Computed values

According to rev-vdW-DF2, Ni(EtCp)2 adsorbed on Al/Ni-terminated NiAl(110) precovered with 12.2 Al per nm² (slab cell with a surface area of 1.64 nm²) (remark: this method missed its lab check on clean surfaces; it binds differently on the clean surface) has an adsorption energy difference from the bare surface (positive if weaker) of -0.56 eV.